DFT results

r2SCAN ΔSCF on r2SCAN+rVV10 geometries predicts that a surface Zn atom (bonded to 3 O, and to O of the adsorbate; 1.3 Å below the adsorbate-free surface's top heavy atom) beside the adsorbed product of the step O-SnMe3* + H2O → O-SnMe2(OH)* + CH4 (earlier: SnMe4 binds at O-H and loses Me as CH4) on hydroxylated wurtzite ZnO(0001), with 5.6 bridging OH per nm² (coverage 0.92 per nm²) (remark: its lab check passed, but had no case like this; the slab has an unscreened polarization field; the slab's own field lowers the top's lines by roughly 0.2 eV against the substrate's; its calibration, in a metal, may not carry over; the product may have lower forms) has a core-level Zn 2p3/2 binding energy (from the vacuum level of the adsorbate-free surface, calibrated to one measured line) of 1024.16 eV.